Task: estimate the PBE+D3(BJ) result for a 2D form of SbTaSe4 (No. 8) (1L nanosheet).
Answer: average nearest-neighbor distance ⟨d_NN⟩ 2.628 angstrom, geometric thickness (center to center of the outermost atoms) 3.414 angstrom, unit cell dimension a 3.525 angstrom and b 6.648 angstrom

Q: What does SevenNet-0 (machine-learned potential) give for iron substituting for tin (Fe(Sn)) (next to 3 S and 3 Se) in a sheet of Sn3S2Se4 (1-in-9 replacement)?
A: The substitutional energy is 0.60 eV.